* amorphous InGaZnO4 generated with a cooling rate of 270 K/ps, Zn atom (bonded to 4 O at 1.86 to 2.04 Å), pristine, quenched model 4: r2SCAN (remark: such values missed their lab check; a learned potential made the glass) QCC C_Q for Zn-67 -23.7 MHz, asymmetry parameter η of the electric field gradient tensor 0.89
* amorphous phase of In-Ga-Zn-O with 1:3:6 cation stoichiometry, Zn atom (neighbours O at 1.94, 2.00 and 2.03 Å; H at 1.67 Å; nearest metal Zn at 2.75 Å; 1.67 Å from the defect) at an O vacancy holding one H (charge +1; as H on metal; the missing O was bonded to 1 Ga and 3 Zn; nearest metals Zn at 1.8 Å, Zn at 1.9 Å, Zn at 2.3 Å, Ga at 2.8 Å and Zn at 3.3 Å): HSE06 on r2SCAN geometries (remark: such values missed their lab check; a learned potential made the glass) QCC C_Q for Zn-67 18.9 MHz, asymmetry parameter η of the electric field gradient tensor 0.63
* amorphous Ga-Zn-O with Ga:Zn = 1:2, Zn atom (bonded to 4 O; 3.14 Å from the defect) at interstitial H (charge -1; as a hydroxyl; nearest metals Ga at 2.3 Å, Ga at 2.5 Å, Ga at 2.6 Å, Zn at 3.1 Å and Zn at 3.1 Å): HSE06 on r2SCAN geometries (remark: such values missed their lab check; a learned potential made the glass; metals trap two of the electrons, and in HSE06 such forms are almost never as stable as charge +1) QCC C_Q for Zn-67 -16.3 MHz
* amorphous phase of In-Ga-Zn-O with 1:1:2 cation stoichiometry, Zn atom (bonded to 4 O; 2.65 Å from the defect) at interstitial H (charge -1; as a hydroxyl; nearest metals Zn at 2.5 Å, Zn at 2.5 Å, Zn at 2.6 Å, Ga at 2.7 Å and In at 2.8 Å): HSE06 on r2SCAN geometries (remark: such values missed their lab check; a learned potential made the glass; metals trap two of the electrons, and in HSE06 such forms are almost never as stable as charge +1; includes a lasting rearrangement of the glass; the sign means little, as η is near 1) QCC C_Q for Zn-67 8.6 MHz
* amorphous Ga-Zn-O with Ga:Zn = 1:1, Zn atom (bonded to 4 O; 3.97 Å from the defect) at an O vacancy (charge 0; the missing O was bonded to 1 Ga and 2 Zn; nearest metals Ga at 1.4 Å, Zn at 1.6 Å, Zn at 2.2 Å, Ga at 3.1 Å and Ga at 3.5 Å): HSE06 on r2SCAN geometries (remark: such values missed their lab check; a learned potential made the glass) QCC C_Q for Zn-67 19.9 MHz
* amorphous phase of In-Ga-Zn-O with 2:3:1 cation stoichiometry, Zn atom (bonded to 4 O; 3.35 Å from the defect) at an O vacancy holding two H (charge +2; as one H on metal and a hydroxyl; the missing O was bonded to 1 In and 2 Ga; nearest metals Ga at 2.0 Å, In at 2.0 Å, Ga at 2.5 Å, Zn at 3.5 Å and Ga at 3.5 Å): HSE06 on r2SCAN geometries (remark: such values missed their lab check; a learned potential made the glass) QCC C_Q for Zn-67 -22.0 MHz
* amorphous In-Zn-O with In:Zn = 1:5, Zn atom (bonded to 4 O; 2.93 Å from the defect) at an O vacancy holding two H (charge 0; as two H on metals; the missing O was bonded to 1 In and 3 Zn; nearest metals Zn at 2.0 Å, Zn at 2.1 Å, In at 2.4 Å, Zn at 2.6 Å and Zn at 2.6 Å): LAK on r2SCAN geometries (remark: such values missed their lab check; a learned potential made the glass) QCC C_Q for Zn-67 16.9 MHz
* amorphous Ga-Zn-O with Ga:Zn = 1:5, Zn atom (bonded to 4 O; 3.76 Å from the defect) at an O vacancy (charge +2; the missing O was bonded to 4 Zn; nearest metals Zn at 1.9 Å, Zn at 2.4 Å, Zn at 2.7 Å, Zn at 2.8 Å and Ga at 3.1 Å): r2SCAN (remark: such values missed their lab check; a learned potential made the glass; includes a lasting rearrangement of the glass) QCC C_Q for Zn-67 20.2 MHz, asymmetry parameter η of the electric field gradient tensor 0.40
* amorphous phase of In-Ga-Zn-O with 5:1:3 cation stoichiometry, Zn atom (bonded to 4 O; 2.91 Å from the defect) at an O vacancy holding one H (charge +1; as H on metal; the missing O was bonded to 3 In and 1 Zn; nearest metals Zn at 1.6 Å, In at 2.1 Å, In at 2.6 Å, Zn at 3.0 Å and In at 3.0 Å): LAK on r2SCAN geometries (remark: such values missed their lab check; a learned potential made the glass) QCC C_Q for Zn-67 -19.6 MHz
* amorphous phase of In-Ga-Zn-O with 4:1:1 cation stoichiometry, Zn atom (bonded to 6 O at 2.05 to 2.40 Å), pristine, quenched model 2: r2SCAN with semicore states (remark: such values missed their lab check; a learned potential made the glass) QCC C_Q for Zn-67 14.0 MHz
* amorphous In-Ga-Zn oxide (In:Ga:Zn = 2:1:1), Zn atom (bonded to 4 O at 1.98 to 2.08 Å), defect-free, quenched sample 5: r2SCAN with semicore states (remark: such values missed their lab check; a learned potential made the glass) QCC C_Q for Zn-67 13.3 MHz
* amorphous In-Zn-O with In:Zn = 1:3, Zn atom (bonded to 4 O; to 5 O without the defect; 3.71 Å from the defect) at an O vacancy (charge +2; the missing O was bonded to 1 In and 3 Zn; nearest metals Zn at 2.1 Å, In at 2.2 Å, Zn at 2.3 Å, Zn at 2.4 Å and In at 3.4 Å): LAK on r2SCAN geometries (remark: such values missed their lab check; a learned potential made the glass; includes a lasting rearrangement of the glass) QCC C_Q for Zn-67 21.0 MHz
* amorphous phase of In-Ga-Zn-O with 5:1:6 cation stoichiometry, Zn atom (bonded to 4 O; 3.74 Å from the defect) at an O vacancy (charge 0; the missing O was bonded to 1 In, 1 Ga and 1 Zn; nearest metals Ga at 1.5 Å, Zn at 1.7 Å, In at 2.4 Å, Zn at 3.2 Å and In at 3.7 Å): r2SCAN (remark: such values missed their lab check; a learned potential made the glass) QCC C_Q for Zn-67 16.8 MHz, asymmetry parameter η of the electric field gradient tensor 0.37
* amorphous In-Zn oxide (In:Zn = 1:1), Zn atom (bonded to 4 O; 2.59 Å from the defect) at an O vacancy holding two H (charge 0; as two H on metals; the missing O was bonded to 4 In; nearest metals In at 2.1 Å, In at 2.2 Å, In at 2.2 Å, In at 2.3 Å and Zn at 3.5 Å): LAK on r2SCAN geometries (remark: such values missed their lab check; a learned potential made the glass) QCC C_Q for Zn-67 23.6 MHz
* amorphous phase of In-Ga-Zn-O with 3:1:2 cation stoichiometry, Zn atom (bonded to 4 O; to 5 O without the defect; 2.59 Å from the defect) at an O vacancy (charge 0; the missing O was bonded to 1 In, 1 Ga and 2 Zn; nearest metals In at 1.4 Å, Zn at 1.8 Å, Zn at 2.6 Å, Ga at 3.0 Å and Ga at 3.6 Å): HSE06 on r2SCAN geometries (remark: such values missed their lab check; a learned potential made the glass) QCC C_Q for Zn-67 -12.7 MHz
* amorphous phase of In-Ga-Zn-O with 2:1:2 cation stoichiometry, Zn atom (bonded to 5 O; to 4 O without the defect; 3.04 Å from the defect) at interstitial H (charge -1; as a hydroxyl; nearest metals Ga at 2.5 Å, Ga at 2.6 Å, Zn at 2.7 Å, Zn at 2.7 Å and Zn at 3.0 Å): HSE06 on r2SCAN geometries (remark: such values missed their lab check; a learned potential made the glass; it may ionize in a larger cell; metals trap two of the electrons, and in HSE06 such forms are almost never as stable as charge +1; includes a lasting rearrangement of the glass) QCC C_Q for Zn-67 -24.4 MHz
* amorphous phase of In-Ga-Zn-O with 2:1:3 cation stoichiometry, Zn atom (bonded to 4 O; to 6 O without the defect; 2.44 Å from the defect) at interstitial H (charge +1; as a hydroxyl; nearest metals Zn at 2.4 Å, Zn at 2.4 Å, In at 2.7 Å, In at 2.8 Å and In at 2.8 Å): HSE06 on r2SCAN geometries (remark: such values missed their lab check; a learned potential made the glass) QCC C_Q for Zn-67 23.0 MHz
* amorphous In-Ga-Zn oxide (In:Ga:Zn = 1:2:1), Zn atom (bonded to 4 O at 1.90 to 2.01 Å), defect-free, quenched sample 1: LAK on r2SCAN geometries (remark: such values missed their lab check; a learned potential made the glass) QCC C_Q for Zn-67 17.3 MHz
* amorphous In-Zn-O with In:Zn = 5:1, Zn atom (neighbours O at 1.94, 1.98 and 2.05 Å; H at 1.73 Å; nearest metal Zn at 3.07 Å; 1.73 Å from the defect) at an O vacancy holding two H (charge +2; as one H on metal and a hydroxyl; the missing O was bonded to 4 In and 1 Zn; nearest metals Zn at 2.0 Å, In at 2.3 Å, In at 2.6 Å, In at 2.7 Å and In at 2.8 Å): r2SCAN (remark: such values missed their lab check; a learned potential made the glass) QCC C_Q for Zn-67 22.0 MHz, asymmetry parameter η of the electric field gradient tensor 0.28
* amorphous In-Ga-Zn oxide (In:Ga:Zn = 3:2:1), Zn atom (bonded to 4 O; 3.29 Å from the defect) at interstitial H (charge -1; as a hydroxyl; nearest metals Zn at 2.6 Å, Ga at 2.6 Å, In at 2.8 Å, Ga at 2.9 Å and Zn at 3.3 Å): HSE06 on r2SCAN geometries (remark: such values missed their lab check; a learned potential made the glass; metals trap two of the electrons, and in HSE06 such forms are almost never as stable as charge +1; includes a lasting rearrangement of the glass) QCC C_Q for Zn-67 23.7 MHz
* amorphous In-Zn-O with In:Zn = 1:2, Zn atom (bonded to 4 O; 2.44 Å from the defect) at interstitial H (charge +1; as a hydroxyl; nearest metals Zn at 2.4 Å, Zn at 2.6 Å, Zn at 2.6 Å, In at 2.7 Å and In at 2.8 Å): LAK on r2SCAN geometries (remark: such values missed their lab check; a learned potential made the glass) QCC C_Q for Zn-67 35.0 MHz
* amorphous phase of In-Ga-Zn-O with 3:1:1 cation stoichiometry, Zn atom (bonded to 4 O; 3.90 Å from the defect) at interstitial H (charge -1; as H on metal; nearest metals Ga at 1.7 Å, In at 1.8 Å, Zn at 2.7 Å, In at 3.2 Å and In at 3.3 Å): r2SCAN (remark: such values missed their lab check; a learned potential made the glass; usually not the lowest form at this charge) QCC C_Q for Zn-67 25.6 MHz, asymmetry parameter η of the electric field gradient tensor 0.59
* amorphous phase of In-Ga-Zn-O with 1:1:4 cation stoichiometry, Zn atom (bonded to 5 O; 3.31 Å from the defect) at interstitial H (charge -1; as a hydroxyl; nearest metals Zn at 2.3 Å, In at 2.6 Å, Ga at 2.7 Å, In at 2.8 Å and Ga at 2.8 Å): LAK on r2SCAN geometries (remark: such values missed their lab check; a learned potential made the glass; it may ionize in a larger cell; metals trap two of the electrons, and in HSE06 such forms are almost never as stable as charge +1) QCC C_Q for Zn-67 -17.2 MHz
* amorphous phase of In-Ga-Zn-O with 2:2:1 cation stoichiometry, Zn atom (bonded to 4 O at 1.93 to 2.14 Å), pristine, quenched model 3: r2SCAN with semicore states (remark: such values missed their lab check; a learned potential made the glass) QCC C_Q for Zn-67 22.1 MHz